Simulation summary

Co8Rh3 in C2/m by DFT (PBEsol) (remark: doubtful) -> density of electronic states g(E) within roughly 0.4 eV on either side of the Fermi level 1.448 states/eV per atom
Hf3Se4Te2 in C2/m, No. 12, under an applied pressure of 0.5 GPa by HSE06+D3(BJ) -> calculated Eg^dir 0.771 eV